crystal; space group; functional; bulk modulus B [GPa]
Ca2Fe3Si4; Cmcm; r²SCAN; 93